According to CCSD(T) with measured sublimation enthalpies, the reaction Mo(PhMe)2(g) + 28/3 O3(g) → Mo(s) + 14 CO2(g) + 8 H2(g) has a reaction enthalpy at 298 K of -73.77 eV.
At the CCSD(T) with measured sublimation enthalpies level, the reaction Ru(C6H6)(tmm)(g) + 4 NH3(g) → Ru(s) + C6H6(g) + 4 HCN(g) + 7 H2(g) (tmm: trimethylenemethane) shows a reaction enthalpy at 298 K of 5.30 eV.